Computed values

PBEsol ΔSCF on r²SCAN+rVV10 geometries predicts that a Ti atom (in I3Ti; bonded to 3 I, and to 2 O of the surface) of reacted TiI4 (split into I3Ti (on O and Zr) and I (on Zr)) on clean m-ZrO2(-111) (coverage 0.75 per nm²) (remark: its lab check passed, but had no case like this; its calibration, in a metal, may not carry over; other products may be lower; less sure, as electrons probably drifted into a level that the hole pulls down; less sure for a transition metal in a compound) has a Ti 2p3/2 core-level binding energy (CLBE, from the surface's pre-adsorption vacuum level, aligned to one measured peak) of 461.78 eV.
RPBE//r²SCAN+rVV10 gives the reaction Ge2H6(g) → GeH3* + GeH3* (dissociative adsorption) at two top atoms that face each other across a trough (bare Si and bare Si) on H/Si(110) surface, H-covered everywhere but the reaction site (1.25 nm² cell) (remark: not checked against measurements) an adsorption energy before reaction, E(adsorbed) − E(separated) of 0.24 eV and a reaction energy relative to the separated reactants of -1.52 eV.
r²SCAN+rVV10 predicts that a shorted SrRuO3(001)/PbTiO3(001)/SrRuO3(001) MFM stack (tetragonal P4mm ferroelectric, RuO2 electrode termination) (17 cation planes thick, ending in PbO, cubic perovskite SrRuO3 strained to fit the film, abrupt single-domain model, with La in place of all the outermost cations at its top interface, polarized away from the top interface, reached by spontaneous reversal from the opposite polarity) (remark: not checked against measurements; sensitive to spin; carriers spilled into the film in r2SCAN+rVV10, so barriers and fields reflect a pinned band edge, not the interface) has an electric flux density at the center of the film of 77.2 μC cm⁻².
HISS predicts that near-interface N_O in an a-Al2O3/a-InGaZnO4 stack (6.6 Å into the amorphous InGaZnO4 from interface 2, at a site bonded to 2 Ga + 1 In + 1 Zn, Fermi level at the VBM of amorphous InGaZnO4, against N2 molecules and O2 molecules) (remark: one site in one model; includes a wider rearrangement of the stack; not converged with the cell's size; its depth differs with its charge; not checked against measurements) has a formation energy for a defect charge of +1 of 2.53 eV.
rev-vdW-DF2 predicts that SiHI2 adsorbed on Si-terminated MnP-type RhSi(011) (axes b < a < c) precovered with 4.4 PF3 per nm² (1.58 nm² cell) (remark: this method missed its lab check on clean surfaces) has a formation energy relative to HI(g), SiH4(g) and H2(g) of -1.58 eV.
r²SCAN ΔSCF on r²SCAN+rVV10 geometries predicts that a surface Ti atom (bonded to 5 O, and to S of the adsorbate; 0.8 Å below the adsorbate-free surface's top heavy atom) beside intact adsorbed thiophene on bare (101) surface of anatase TiO2 (coverage 0.86 per nm²) (remark: its lab check passed, but had no case like this; less sure for a transition metal in a compound) has a ΔBE_initial(Ti 2p3/2) vs. substrate peak of -0.26 eV.
r²SCAN with half a core hole predicts that an O atom (neighbours Zn at 1.93 Å (which has 4 O), In at 2.04 Å (5 O), In at 2.20 Å (6 O)) in amorphous oxide with a metal composition of In:Ga:Zn = 2:1:2 (defect-free, quenched sample 6, 1 eV broadening, energy scale calibrated to ZnO's measured peak) (remark: not checked against measurements; a learned potential made the glass) has an oxygen K-edge photoabsorption cross section at peak 1 of 4 of 1.00 Mb, an oxygen K-edge photoabsorption cross section at peak 2 of 4 of 0.67 Mb, an O K-edge XANES intensity at the top of peak 3 of 4 (as a cross section) of 0.50 Mb and an oxygen K-edge X-ray absorption cross section at peak 4 of 4 of 0.48 Mb.
PBEsol ΔSCF on HSE06 geometries gives an O atom (bonded to 1 H at 0.99 Å and 2 Al at 1.78 to 1.79 Å; bonded to the added H; 2.1 Å into the amorphous Al2O3 from the interface) at interstitial H (charge +1; 1.5 Å into the amorphous Al2O3 from the interface) in a stack of Al2O3 on (001)-oriented Si (remark: atoms' shifts narrowly missed their lab check; one small model of the interface) an O 1s binding energy shift with respect to the same atom without the defect of 3.65 eV, an initial-state component of the O 1s CLS vs. the same atom in the defect-free cell of 3.20 eV and a core-hole screening contribution to the O 1s shift with respect to the same atom in the absence of the defect of 0.45 eV.